Simulation summary

According to HSE, B substituting for Ni in Ba3NiO4 (space group R-3c) (1 in 4) has a theoretical widest gap near the Fermi level of 0.897 eV, a theoretical gap between filled and empty levels of 0.875 eV, a net spin moment of the cell of 5 μB and a largest spin moment on one atom of 1.529 μB.